Computed values

HSE predicts that C on Ga's site in α-Ga2O3 (R-3c) (charge +1, C relaxed off the site) has a distance from C to O (the 3 nearest O among the neighbors of C and of its starting site) of 1.29 Å, a stretching force constant between C and O (the 3 nearest O among the neighbors of C and of its starting site) of 31.2 eV/Å², a distance from C to O (the 4th to 6th nearest O among the neighbors of C and of its starting site) of 2.88 Å and a stretching force constant between C and O (the 4th to 6th nearest O among the neighbors of C and of its starting site) of -0.7 eV/Å².

GGA-PBEsol predicts that C on Sn's site in rutile SnO2 (P42/mnm) (neutral, C relaxed off the site, like an interstitial beside a vacancy) has a distance from C to O (the 2 nearest O among the neighbors of C and of its starting site) of 1.30 Å, a stretching force constant between C and O (the 2 nearest O among the neighbors of C and of its starting site) of 29.7 eV/Å², a distance from C to O (the 3rd nearest O among the neighbors of C and of its starting site) of 1.32 Å, a stretching force constant between C and O (the 3rd nearest O among the neighbors of C and of its starting site) of 26.1 eV/Å², a distance from C to O (the 4th to 5th nearest O among the neighbors of C and of its starting site) of 2.89 Å and a stretching force constant between C and O (the 4th to 5th nearest O among the neighbors of C and of its starting site) of -0.6 eV/Å².

GGA-PBEsol predicts that a C interstitial defect in corundum (aluminium oxide) (defect charge of +4) has a distance from C to O (the 3 nearest O) of 1.30 Å and a stretching force constant between C and O (the 3 nearest O) of 34.0 eV/Å².

r²SCAN gives C at the Be position in wurtzite beryllia (P6_3mc, #186) (-4 charge state, C relaxes to an interstitial-like position next to the vacated site) a distance from C to O (the nearest O among the neighbors of C and of its starting site) of 1.46 Å, a stretching force constant between C and O (the nearest O among the neighbors of C and of its starting site) of 21.9 eV/Å², a distance from C to Be (the 2 nearest Be among the neighbors of C and of its starting site) of 1.65 Å, a stretching force constant between C and Be (the 2 nearest Be among the neighbors of C and of its starting site) of 13.7 eV/Å², a distance from C to Be (the 3rd nearest Be among the neighbors of C and of its starting site) of 1.69 Å and a stretching force constant between C and Be (the 3rd nearest Be among the neighbors of C and of its starting site) of 9.9 eV/Å².

r²SCAN gives C at the Hf position in monoclinic hafnium dioxide (P2_1/c, #14) (-4 charge state, C relaxes to an interstitial-like position next to the vacated site) a distance from C to O (the 5th nearest O among the neighbors of C and of its starting site) of 3.52 Å, a stretching force constant between C and O (the 5th nearest O among the neighbors of C and of its starting site) of -0.5 eV/Å², a distance from C to O (the 6th nearest O among the neighbors of C and of its starting site) of 4.22 Å, a stretching force constant between C and O (the 6th nearest O among the neighbors of C and of its starting site) of 0.0 eV/Å², a distance from C to O (the 7th nearest O among the neighbors of C and of its starting site) of 4.52 Å and a stretching force constant between C and O (the 7th nearest O among the neighbors of C and of its starting site) of -0.1 eV/Å².

r²SCAN predicts that C on Mg's site in MgO (Fm-3m) (charge -2, 2 unpaired electrons, C relaxed off the site, like an interstitial beside a vacancy) has a distance from C to O (the 4th to 5th nearest O among the neighbors of C and of its starting site) of 2.91 Å, a stretching force constant between C and O (the 4th to 5th nearest O among the neighbors of C and of its starting site) of 1.4 eV/Å², a distance from C to O (the 6th nearest O among the neighbors of C and of its starting site) of 3.71 Å and a stretching force constant between C and O (the 6th nearest O among the neighbors of C and of its starting site) of 0.0 eV/Å².